| formula | symmetry | functional | energy of mixing from SrPbH6 and SrSnH6 in the R-3 structure [meV/atom] |
|---|---|---|---|
| Sr2SnPbH12 (strontium tin lead hydride) | R-3, no. 148 | RPA@r²SCAN | -0.373 |